First-principles data

Compound & Space group & System & Functional & Remark & ΔE$_{f}$ [eV] \\
\hline
C6NH6Br3 & P21/m & neutral C vacancy (site 6 of 6), 32-atom cell, from the pure elements & r²SCAN+D3(BJ) & - & 4.1 \\
TaW$_{3}$S$_{5}$Se$_{3}$ & Pm, monoclinic & neutral S vacancy (site 2 of 5), pure-element reservoirs, 24-atom supercell & rVV10 & - & 3.5 \\
Hf2Ta3VC6 & P3m1 & neutral C vacancy (site 2 of 6), 48-atom cell, from the pure elements & r²SCAN+SOC & - & 1.4 \\
FrCu$_{3}$S$_{2}$ & P$\bar{3}$m1, trigonal & neutral S on the Cu site, pure-element reservoirs, 36-atom supercell & r²SCAN+D3(BJ)-ATM & doubtful: it includes the strain energy of another functional's geometry & 1.3 \\
Mo$_{3}$Cr & Pm$\bar{3}$n, cubic & neutral Mo on the Cr site, supercell size: 32 atoms, chemical potential limit: Mo-rich & HSE & doubtful: it includes the strain energy of another functional's geometry & 0.6 \\
ordered In$_{0.5}$Al$_{1.5}$BP$_{3}$ & P3m1, trigonal & neutral P vacancy (site 6 of 6), pure-element reservoirs, 36-atom supercell & mBEEF & doubtful: it includes the strain energy of another functional's geometry & 0.7 \\
W$_{2}$Pt$_{3}$Pd & Pmm2, orthorhombic & neutral O interstitial defect, pure-element reservoirs, 36-atom supercell & GGA-PBEsol & - & 1.1 \\
Sr$_{2}$CaCu$_{2}$ & P4/mbm, tetragonal & neutral Ca vacancy, pure-element reservoirs, 30-atom supercell & r²SCAN & - & 0.7 \\
FrCdCl3 & Pm-3m & neutral Cd vacancy, 40-atom cell, from the pure elements & r²SCAN+D3(BJ) & - & 5.6 \\
CaPt$_{4}$P$_{2}$ & P4$_{2}$/mnm, tetragonal & neutral Ca on the Pt site, pure-element reservoirs, 28-atom supercell & PET-OMAD-S (machine-learned potential) & - & -0.4 \\
Hf$_{5}$Se$_{4}$ & I4/m, tetragonal & neutral Hf vacancy (13-fold site), supercell size: 27 atoms, chemical potential limit: Hf-rich & PET-OMAD-S (machine-learned potential) & - & 1.4 \\
Ti$_{9}$VSi$_{6}$ & P312, trigonal & neutral Ti vacancy (site 1 of 4), pure-element reservoirs, 32-atom supercell & GGA-PBEsol & - & 3.0 \\
ScAgCuAl & F$\bar{4}$3m, cubic & neutral Ag on the Al site, pure-element reservoirs, 32-atom supercell & LAK & doubtful: it includes the strain energy of another functional's geometry & 1.2 \\
YSc$_{2}$Al & P4/mmm, tetragonal & neutral Al on the Sc site, pure-element reservoirs, 32-atom supercell & HSE & doubtful: it includes the strain energy of another functional's geometry & -0.8 \\
Y$_{2}$SnC & R$\bar{3}$m, rhombohedral & neutral C vacancy, pure-element reservoirs, 28-atom supercell & r²SCAN+SOC & doubtful: it includes the strain energy of another functional's geometry & 1.5 \\
ordered Ga$_{0.875}$Al$_{0.125}$As$_{0.875}$Sb$_{0.125}$ & R3m, rhombohedral & neutral Sb on the Ga site (site 3 of 7), pure-element reservoirs, 48-atom supercell & r²SCAN+rVV10 & doubtful: it includes the strain energy of another functional's geometry & 2.7 \\
Ni2TeSe3 & - & neutral Ni vacancy (next to 4 Se and 2 Te) in a sheet, 36-atom cell, from the pure elements & HSE & doubtful: it includes the strain energy of another functional's geometry & 1.7 \\
YInAl$_{6}$N$_{8}$ & Pm, monoclinic & neutral Al vacancy (site 2 of 6), pure-element reservoirs, 32-atom supercell & r²SCAN & - & 8.4 \\
Zr3Pd5 & P4/mmm & neutral Zr vacancy (14-fold site), 32-atom cell, Zr-rich & MS1 & doubtful: it includes the strain energy of another functional's geometry & 3.4 \\
MgLaCuZn & F$\bar{4}$3m, cubic & neutral Mg vacancy, pure-element reservoirs, 32-atom supercell & PET-MAD-S 1.6 (machine-learned potential) & - & 1.5 \\
MoVS$_{2}$Se$_{2}$ & P$\bar{6}$m2, hexagonal & neutral Mo on the Se site, pure-element reservoirs, 24-atom supercell & r²SCAN+rVV10 & doubtful & 3.8 \\
PtAu$_{7}$ & Fm$\bar{3}$m, cubic & neutral interstitial Au, supercell size: 32 atoms, chemical potential limit: Pt-rich & SOGGA11 & doubtful: it includes the strain energy of another functional's geometry & 3.6 \\
HfAs & R3m, rhombohedral & neutral As vacancy (site 2 of 2), supercell size: 28 atoms, chemical potential limit: Hf-rich & WC & doubtful: it includes the strain energy of another functional's geometry & 1.5 \\
SrPd$_{6}$In$_{6}$ & C2/m, monoclinic & neutral In vacancy (site 3 of 3), pure-element reservoirs, 26-atom supercell & r²SCAN & - & 1.8 \\